{"formula": "Ga₃In₂As₃Sb₂", "sg": "Cm, #8", "case": "neutral point defect Ga_In, 30 atoms per supercell", "xc": "r²SCANh+SOC", "calculated widest gap in the density of states around EF [eV]": 0.254, "calculated energy of the lowest unoccupied state relative to the highest occupied state [eV]": 0.254}
{"formula": "Al₆Cu₅Ni", "sg": "Cmmm, #65", "case": "neutral point defect v_Cu (site 2 of 3), relative to the pure elements, supercell of 36 atoms", "xc": "N12", "defect formation enthalpy ΔHf [eV]": 0.3}
{"formula": "Hg₃STe₂(100) surface", "sg": "I4̄m2, #119", "case": "t_film = 8.9 Å", "xc": "r²SCAN", "valence band maximum below the vacuum level [eV]": 5.2}
{"formula": "pyrite-type GeN₂", "sg": "Pa3̄, #205", "case": "point defect O_N, 1/16 substitution", "xc": "GGA-PBEsol", "substitutional energy [eV]": -0.5}
{"formula": "ZrLiCsF₆", "sg": "P312, #149", "case": "neutral point defect Heᵢ, relative to the pure elements, supercell of 27 atoms", "xc": "HSE06", "remark": "doubtful: it includes the strain energy of another functional's geometry", "defect formation enthalpy ΔHf [eV]": 0.1}
{"formula": "V₂TiHf₂S₁₀", "sg": "P3̄m1, #164", "case": "point defect Bi_V, 1/6 substitution", "xc": "GAM", "total spin magnetic moment of the cell [Bohr magnetons]": 4}
{"formula": "Pt₃FeMn₄", "sg": "Pmmm, #47", "xc": "GGA-PBEsol", "lattice parameter a [Å]": 3.223, "unit-cell edge length b [Å]": 4.115, "c lattice constant [Å]": 8.179, "crystal density [g/cm3]": 13.18, "average nearest-neighbor distance [Å]": 2.561, "mean interatomic distance between iron and its 14 nearest neighbouring atoms [Å]": 2.747}
{"formula": "Sc₃NO₃", "sg": "P2₁/m, #11", "xc": "r²SCAN", "average electron effective mass [mₑ]": 0.47}
{"formula": "CaCu4Zn4", "sg": "I4/m", "case": "(101) surface, 7.6 Å film", "xc": "HSE06", "work function Φ [eV]": 3.9}
{"formula": "AlAg₂BO₄(100) surface", "sg": "I4̄, #82", "case": "t_film = 7.2 Å", "xc": "HSE12s", "calculated band gap [eV]": 2.6}
{"formula": "Ni₂Pd₃", "sg": "C2/c, #15", "xc": "GGA-PBEsol", "N(E) within ~0.4 eV of EF [states/eV per atom]": 1.486, "spin polarization around the Fermi energy [%]": -53.87, "largest on-site spin moment [Bohr magnetons]": 0.856}
{"formula": "Ti₄HfC₂N₃", "sg": "R3m, #160", "case": "point defect Zr_Ti (site 3 of 4), 1/16 substitution", "xc": "HISS", "N(E) within ~0.4 eV of EF [states/eV per atom]": 0.255}
{"formula": "RuCaBa₂O₆", "sg": "Fm3̄m, #225", "xc": "r²SCAN+D3(BJ)", "remark": "not the ground state", "average volume per atom [Å³ per atom]": 14}
{"formula": "AlZnCuPd", "sg": "F4̄3m, #216", "xc": "GGA-PBEsol", "minimum optical phonon frequency ω_min at the Γ point (imaginary modes negative) [cm⁻¹]": 131.1}
{"formula": "Sc3HfPd4", "sg": "R-3m", "xc": "r²SCAN+SOC", "remark": "doubtful: it includes the strain energy of another functional's geometry", "formation energy per atom [eV per atom]": -0.9}
{"formula": "CuRuCaSi₂(100) surface", "sg": "I4̄m2, #119", "case": "t_film = 9.9 Å", "xc": "r²SCAN+SOC", "N(E) within ~0.2 eV of EF [states/eV per atom]": 0.481}